First-principles data

We ran r2SCAN+D3(BJ) on a neutral As vacancy defect (v$_{\mathrm{As}}$) (site 6 of 7) in monoclinic Ga$_{3}$Al$_{5}$As$_{7}$Sb (#8) (32-atom host supercell, chemical potentials taken from the elemental phases) (remark: doubtful: it includes the strain energy of another functional's geometry) and found that its defect formation enthalpy ΔH$_{f}$ is 4.33 eV.
When the (101) facet of tetragonal HfTiSi (#129) (9.9 Å thin film) is calculated with r²SCAN, the specific surface energy is 2.71 J/m2.
When the (110) facet of tetragonal CaZrIr$_{2}$ (#123) (4.5 Å thin film) is calculated with HSE (remark: doubtful: it includes the strain energy of another functional's geometry), the specific surface energy is 1.45 J/m2.
We ran LDA on the (010) surface of Ca2FeReO6 (P21/c) (5.5 Å film) and found that its maximum spin magnetic moment on a single atom is 3.009 μB.